First-principles data

| Formula | Symmetry | Case | Functional | First-shell N bond distance (max.) [Å] | Perpendicular strain ε⊥ along the (001) normal [%] |
|---|---|---|---|---|---|
| Y3In5N8 | Cmm2 | -1.2% biaxial strain in the (001) plane | DFT-LDA | 2.384 | 0.811 |